First-principles data

| compound | space group | system | functional | remark | result |
|---|---|---|---|---|---|
| C15 TiCo2 | Fd-3m | - | TASK | - | average DOS within approximately ±0.2 eV of the Fermi level 1.318 states/eV per atom |
| Ti4CoNiAl5 | Pm | -2% biaxial strain in the (010) plane | DFT (r2SCAN) | - | maximum first-shell Ni–neighbour separation r<sub>max</sub> 2.551 angstrom; lattice strain Δd/d<sub>0</sub> of the (010) planes 1.681 % |
| Zr<sub>4</sub>Mo<sub>3</sub> | C2/m | - | EAM (force field) | - | volume 19.1 Å3/atom |
| Ag<sub>5</sub>Al<sub>3</sub> | P3m1 | - | DFT (PBEsol) | doubtful | average DOS within approximately ±0.2 eV of the Fermi level 0.264 states/eV per atom |